{"formula": "amorphous SiO2 with 4.1 OH per nm²", "case": "reaction O-H* + O-Sn(OMe)3* → (O)2Sn(OMe)2* + MeOH (later ligand exchange; following O-H* + Sn(OMe)4 → O-Sn(OMe)3* + MeOH; the grafted Sn is bonded to one O and one OH of the surface), 1.45 nm² cell", "xc": "transition-state theory on r2SCAN+rVV10", "remark": "this method missed its lab check on barriers; one patch of a glass that a learned potential made; the products lie above the transition state", "common logarithm of the barrier-crossing rate coefficient in s⁻¹ at 100 °C": 6.9, "common logarithm of the barrier-crossing rate coefficient in s⁻¹ at 200 °C": 8.1, "common logarithm of the barrier-crossing rate coefficient in s⁻¹ at 300 °C": 8.9, "common logarithm of the barrier-crossing rate coefficient in s⁻¹ at 400 °C": 9.5}
{"formula": "hydroxylated α-Al2O3 (0001) with a bridging OH density of 15.3 nm⁻²", "case": "reaction O-H* + Si(OMe)4 → O-Si(OMe)3* + MeOH (first ligand exchange), 1.37 nm² cell", "xc": "transition-state theory on HSE06-D3(BJ)//r2SCAN+rVV10", "remark": "r2SCAN+rVV10 missed its lab check on barriers", "log10(k_f/s⁻¹) at 100 °C starting from the adsorbed pre-reaction complex": 3.6, "log10(k_f/s⁻¹) at 200 °C starting from the adsorbed pre-reaction complex": 5.5, "log10(k_f/s⁻¹) at 300 °C starting from the adsorbed pre-reaction complex": 6.7, "log10(k_f/s⁻¹) at 400 °C starting from the adsorbed pre-reaction complex": 7.5}